Simulation summary

* rhombohedral TiW (#166): rSCAN D(E) averaged from about 0.2 eV below to about 0.2 eV above EF 1.396 states/eV per atom, average band velocity magnitude at EF 3.941 10⁵ m/s
* tetragonal Zn2SSe (#123): PW91 D(E) averaged from about 0.2 eV below to about 0.2 eV above EF 0.167 states/eV per atom, VRH shear modulus G 43.35 GPa, Young's modulus E in the Hill approximation 109.6 GPa, elastic stiffness coefficient c11 131.4 GPa, elastic stiffness coefficient c12 53.14 GPa, elastic stiffness coefficient c13 47.18 GPa
* D022 TaAl3, uniaxial strain ε = -1% along [001]: DFT (LDA) D(E) averaged from about 0.2 eV below to about 0.2 eV above EF 0.145 states/eV per atom, E_strained − E_unstrained 1.372 meV/atom, tension-positive uniaxial stress -2.847 GPa, average band velocity magnitude at EF 3.400 10⁵ m/s
* tetragonal ZrTiSe4 (#115): DFT (LDA) D(E) averaged from about 0.2 eV below to about 0.2 eV above EF 0.134 states/eV per atom
* cubic NaZn2 (#227), under 2.5 GPa pressure: WC (remark: doubtful) D(E) averaged from about 0.2 eV below to about 0.2 eV above EF 0.301 states/eV per atom
* orthorhombic NiAg2Al5 (#25): DFT-PBE D(E) averaged from about 0.2 eV below to about 0.2 eV above EF 0.359 states/eV per atom
* hexagonal WMoP2Cl2 (#187), under 6 GPa pressure: DFT (LDA) D(E) averaged from about 0.2 eV below to about 0.2 eV above EF 0.651 states/eV per atom
* trigonal In2NSb (#156), at the lattice parameters of In2NAs: DFT (LDA) D(E) averaged from about 0.2 eV below to about 0.2 eV above EF 0.295 states/eV per atom
* trigonal KEuAg2As2 (#164): DFT-PBEsol (remark: doubtful) D(E) averaged from about 0.2 eV below to about 0.2 eV above EF 0.789 states/eV per atom, near-EF spin polarization 77.30 %
* Au3Ag3Ga2 (P-6m2): PBE+D3 D(E) averaged from about 0.2 eV below to about 0.2 eV above EF 0.349 states/eV per atom
* Hf3VCN3 (I4mm), +0.5% biaxial strain in the (001) plane: DFT-PBE (remark: doubtful) D(E) averaged from about 0.2 eV below to about 0.2 eV above EF 0.455 states/eV per atom, E_strained − E_unstrained 1.061 meV/atom, average in-plane stress (tensile positive) 2.973 GPa
* LuOs2Si2 (I4/mmm), +3% biaxial strain in the (100) plane: SCAN D(E) averaged from about 0.2 eV below to about 0.2 eV above EF 0.616 states/eV per atom